* pristine Si(100) in the p(2×2) asymmetric-dimer structure, one impact of a neutral 25 eV Ar atom, 0° off normal, aimed 0.1 Å from the uppermost Si, initial line of flight 0.10 Å from top Si and 1.82 Å from Si at depth 1.4 Å, T$_{sub}$ = 0 K, depth w.r.t. the uppermost host atom (+ below, − above): r2SCAN molecular dynamics (remark: one trajectory, not a mean) kinetic energy of the slab (at 425.1 fs) 5.84 eV
* hydroxylated monoclinic HfO$_{2}$(-111) slab carrying 2.3 bridging and 2.3 terminal OH groups per square nanometer, band of the O-H stretch of hydrogen-bonded OH bonded to two Hf (the higher in wavenumber of 2 such; one mode per cell) at the reacting site after the step O-H* + WF6 → O-WF5* + HF, 1.3 nm² per periodic cell: PBEsol (remark: the product may have lower forms) mean length of the stretching bonds 0.991 Å
* gaseous In(CH2SiMe3)Cl2, name: dichloro(trimethylsilylmethyl)indium: ωB97M-V//ωB97X-D3(BJ) In 5p share of the extra electron's orbital in the relaxed anion 33 %, In 5s share of the extra electron's orbital in the relaxed anion 30 %, Cl 3p share of the extra electron's orbital in the relaxed anion 14 %, C 2p share of the extra electron's orbital in the relaxed anion 12 %, share of the extra electron's orbital in the relaxed anion that lies outside the free atoms' occupied shells 6 %, root-mean-square radius of the extra electron's orbital in the relaxed anion 2.2 Å
* Al in place of Ti at the 180° domain wall on (100) in tetragonal PbTiO3, with a and b clamped to SrTiO3, charge -1, defect at (0.5, 0.5, 0.5) of the non-polar parent's cell, one defect per 65 Å² of wall, wall moving held flat: r2SCAN on r2SCAN+rVV10 geometries (remark: not checked against measurements) barrier for the same area of wall without the defect 0.331 eV
* monoclinic zirconia (#14), C$_\text{Zr}$ center, neutral, off-site C, vacancy–interstitial-like, defect concentration 1×10²⁰ cm⁻³, directionally averaged: r2SCAN + T-matrix and Boltzmann transport (remark: this method missed its lab check; the host's anharmonic force constants fit less well than usual) reduction of the lattice thermal conductivity at 300 K 25 %, added thermal resistivity at 300 K 31 m K/kW
* the reaction CH3CH2CHC* → CH3CHCHC* + H* on Co(0001): harmonic transition-state theory on RPBE//rev-vdW-DF2 log10 of the forward rate constant in s⁻¹ (200 °C) 3.9, log10 of the forward rate constant in s⁻¹ (300 °C) 5.4, log10 of the forward rate constant in s⁻¹ (400 °C) 6.5, log10 of the backward rate constant in s⁻¹ (300 °C, per site at unit coverages) 7.9
* the gas-phase dissociative ionization e⁻ + ScCl2(NHMe) → ScCl(NHMe)⁺ + Cl + 2 e⁻: r2SCAN-D4//ωB97X-D3(BJ) (remark: not checked against measurements) thermochemical threshold energy at 0 K 11.48 eV
* Bi adatom on a free-standing 1H-MoSe$_{2}$ monolayer containing a single top-layer Se vacancy, adsorbed from above: r2SCAN+rVV10 (remark: this method missed its lab check) height above the sheet's mid-plane 2.12 Å